Simulation summary

According to SevenNet-0 (machine-learned potential), the (1 0 0) surface plane of CuBiSF2 (space group Cmcm, No. 63) (3.8 Å film) has a surface energy of 0.2 J m⁻². At the DFT-PBEsol level, the (10-11) surface plane of hexagonal ZrO (7.8 Å film) shows a surface energy of 1.7 J m⁻². According to DFT-PBEsol, the (1 0 0) surface plane of MgGa2GeN4 (space group I-42m, No. 121) (9.2 Å film) has a surface energy of 3.1 J m⁻². According to DFT-HSE06, the (11-20) surface plane of Fe-Co-Pt-Ni compound FeCoPtNi (space group R3m, No. 160) (7.8 Å film) (remark: doubtful: it includes the strain energy of another functional's geometry) has a surface energy of 1.9 J m⁻². At the DFT-PBEsol level, the (100) surface of Y2Sc3GaN6 (space group C2/m) (6.9 Å film) shows a surface energy of 0.9 J m⁻². At the PET-MAD-S 1.6 (machine-learned potential) level, the (11-20) surface plane of ordered Hf0.5Ti0.5As0.5P0.5 (space group P-3m1, No. 164) (7.2 Å film) shows a surface energy of 1.8 J m⁻². At the DFT-PBEsol level, the (0 0 1) surface plane of bismuth gallium selenide (BiGaSe3) (space group P21/m, No. 11) (20.0 Å film) shows a surface energy of 0.4 J m⁻². According to optB88-vdW, the (0 1 0) surface plane of zinc oxide (ZnO) (space group Pbca, No. 61) (9.6 Å film) (remark: doubtful: it includes the strain energy of another functional's geometry) has a surface energy of 1.1 J m⁻². At the DFT-r2SCAN level, the (1 0 0) surface plane of zirconium niobium nitride (Zr4NbN4) (space group I4/m, No. 87) (14.1 Å film) shows a surface energy of 2.2 J m⁻². According to r2SCAN+SOC, the (100) surface of TaWN (space group P4/nmm) (4.6 Å film) has a surface energy of 3.6 J m⁻². According to r2SCAN+D3(BJ)+SOC, the (0 1 0) surface plane of Sr5N2S2 (space group C2/m, No. 12) (9.7 Å film) (remark: doubtful: it includes the strain energy of another functional's geometry) has a surface energy of 0.8 J m⁻². At the DFT-r2SCAN level, the (10-10) surface of Sc3CoIn (space group P63/mmc) (5.9 Å film) shows a surface energy of 1.1 J m⁻².